Calculations on Ir4Zn5 (I4/mmm) with DFT-r2SCAN yield a wavelength (dip in reflectance) of 610 nm and a reflectance (dip in reflectance) of 50 %.
With DFT-r2SCAN, we obtain for monoclinic Ag<sub>7</sub>S<sub>2</sub>F<sub>2</sub> (No. 12) a wavelength (dip in reflectance) of 670 nm and a reflectance (dip in reflectance) of 23 %.
Calculations on orthorhombic SrSc<sub>4</sub>O<sub>6</sub> (No. 63) with DFT-r2SCAN yield a wavelength (dip in reflectance) of 460 nm and a reflectance (dip in reflectance) of 3 %.
Calculations on orthorhombic CrNiRh<sub>2</sub> (No. 47) with DFT-r2SCAN yield a wavelength (dip in reflectance) of 430 nm and a reflectance (dip in reflectance) of 63 %.
With DFT-r2SCAN, we obtain for tetragonal Zn<sub>2</sub>InAl<sub>2</sub> (No. 139) a wavelength (dip in reflectance) of 630 nm and a reflectance (dip in reflectance) of 74 %.
With DFT-r2SCAN, we obtain for cubic Ni<sub>4</sub>AuS<sub>8</sub> (No. 216) a wavelength (dip in reflectance) of 510 nm and a reflectance (dip in reflectance) of 38 %.
Calculations on monoclinic Ta<sub>2</sub>SeS<sub>2</sub> (No. 11) with DFT-r2SCAN yield a wavelength (dip in reflectance) of 660 nm and a reflectance (dip in reflectance) of 30 %.
With DFT-r2SCAN, we obtain for tetragonal VCo<sub>8</sub> (No. 139) a wavelength (dip in reflectance) of 440 nm and a reflectance (dip in reflectance) of 57 %.
Calculations on GdCoC2 (Amm2) with DFT-r2SCAN yield a wavelength (dip in reflectance) of 610 nm and a reflectance (dip in reflectance) of 37 %.
Calculations on Ti2Ni2Cu2GaAl (P-4m2) with DFT-r2SCAN yield a wavelength (dip in reflectance) of 620 nm and a reflectance (dip in reflectance) of 41 %.
With r2SCAN+rVV10, we obtain for monoclinic Ba<sub>2</sub>AlS<sub>4</sub> (No. 11) a wavelength (dip in reflectance) of 460 nm and a reflectance (dip in reflectance) of 11 %.
With DFT-r2SCAN, we obtain for Zr9Pd11 (I4/m) a wavelength (dip in reflectance) of 420 nm and a reflectance (dip in reflectance) of 40 %.
With DFT-r2SCAN, we obtain for L12 Ti<sub>3</sub>Al (No. 221) a wavelength (dip in reflectance) of 440 nm and a reflectance (dip in reflectance) of 51 %.
Calculations on rhombohedral RhIr<sub>2</sub>Sn<sub>4</sub> (No. 166) with DFT-r2SCAN yield a wavelength (dip in reflectance) of 440 nm and a reflectance (dip in reflectance) of 43 %.
Calculations on Sr2GaBiP (P21/m) with r2SCAN+rVV10 yield a wavelength (dip in reflectance) of 580 nm and a reflectance (dip in reflectance) of 31 %.
With DFT-r2SCAN, we obtain for orthorhombic TaPd<sub>2</sub>Au (No. 47) a wavelength (dip in reflectance) of 700 nm and a reflectance (dip in reflectance) of 49 %.
With DFT-r2SCAN, we obtain for tetragonal Ag<sub>2</sub>HfSn (No. 123) a wavelength (dip in reflectance) of 650 nm and a reflectance (dip in reflectance) of 45 %.
With DFT-r2SCAN, we obtain for Y3Rh2PtSn3 (P-62m) a wavelength (dip in reflectance) of 630 nm and a reflectance (dip in reflectance) of 48 %.
Calculations on Li2CaSi (Pmmn) with DFT-r2SCAN yield a wavelength (dip in reflectance) of 420 nm and a reflectance (dip in reflectance) of 45 %.
With r2SCAN+rVV10, we obtain for La4Y3S8 (C2/m) a wavelength (dip in reflectance) of 530 nm and a reflectance (dip in reflectance) of 8 %.
Calculations on tetragonal ScTiAg<sub>4</sub>Al<sub>2</sub> (No. 123) with DFT-r2SCAN yield a wavelength (dip in reflectance) of 460 nm and a reflectance (dip in reflectance) of 41 %.
With DFT-r2SCAN, we obtain for hexagonal DyCuCd (No. 189) a wavelength (dip in reflectance) of 630 nm and a reflectance (dip in reflectance) of 47 %.
With DFT-r2SCAN, we obtain for orthorhombic Ti<sub>2</sub>AuGa<sub>3</sub> (No. 44) a wavelength (dip in reflectance) of 400 nm and a reflectance (dip in reflectance) of 45 %.
Calculations on orthorhombic MgCuAl<sub>4</sub> (No. 63) with DFT-r2SCAN yield a wavelength (dip in reflectance) of 600 nm and a reflectance (dip in reflectance) of 70 %.